Within r²SCAN+D3(BJ), Sn3GeS2Se6 (space group Pm) is found to have an enthalpy of mixing ΔH_mix from the Pmn21 end members Sn2SSe3 and Ge2SSe3 of 11.48 meV atom⁻¹.